Within r2SCAN+rVV10, the etch step (*Ge)GeCl3 + HF(g) → *GeH + GeCl3F(g) (HF breaking the last Ge-Ge back bond) on Ge(111) with a monolayer of H (one on each outermost Ge atom) (1.25 nm² surface cell) is found to have a d(Ge–H) of the new bond in the product of 1.54 angstrom.